First-principles data

According to DFT-PBEsol, the (010) surface of ZrP2 (Pnma) (5.2 Å film) has a density of states within about 0.2 eV of the Fermi energy of 0.245 states/eV per atom. At the SevenNet-l3i5 (machine-learned potential) level, V(C)^× in orthorhombic C1 N2 Ti3 (Immm) (30-atom supercell, elemental reference states) shows a ΔE_f of 1.28 eV. According to DFT (LDA), the (11-20) face of trigonal C1 Ge1 Si2 (P3m1) (7.0 Å thin film) has an E_vac − E_CBM of 4.54 eV. At the PET-OMat-S (machine-learned potential) level, Pt3CoSi4 (Cm) shows an elastic-constant Debye temperature T_D of 362.7 K. At the DFT (LDA) level, a two-dimensional (2D) nanosheet of α-MoCl3 (2L) shows a net spin moment of 0.11 μ_B/atom. At the rev-vdW-DF2 level, a two-dimensional (2D) nanosheet of hexagonal Mo1 Se1 Te1 (P63mc) (1L) (remark: doubtful) shows an E_vac − E_CBM of 4.39 eV. At the DFT-PBEsol level, the (1 1 0) face of orthorhombic ordered Hf0.5Ti0.5GeSi (F222) (6.4 Å thin film) shows a surface energy σ of 1.81 J/m². At the DFT (LDA) level, the (11-20) face of rhombohedral Fe1 Ni1 Si4 (R-3m) (3.8 Å thin film) (remark: doubtful) shows an E_vac − E_F of 4.82 eV. According to DFT-PBEsol, trigonal Al3 As4 B1 Ga4 N4 (P3m1) has an atomic volume of 15.5 Å³ per atom. According to r2SCAN+rVV10, the (11-20) face of rhombohedral B1 P1 Ta2 (R-3m) (8.3 Å thin film) has a density of states within about 0.2 eV of the Fermi energy of 0.501 states/eV per atom. According to HSE06@PBE, the (0 0 1) face of orthorhombic Mg2 O3 Zn1 (Immm) (9.1 Å thin film) has an ionization potential of 5.79 eV. According to DFT-PBEsol, the (1 1 0) face of tetragonal Al2 Co1 Ni1 (P4/mmm) (8.0 Å thin film) has a density of states within about 0.2 eV of the Fermi energy of 0.627 states/eV per atom.